When CHCC* → CCC* + H* on Ru(10-15) is calculated with r²SCAN+rVV10//rev-vdW-DF2 (remark: the same calculation in rev-vdW-DF2 missed its lab check), the forward barrier Ea,fwd, referenced to the adsorbed reactant is 1.21 eV.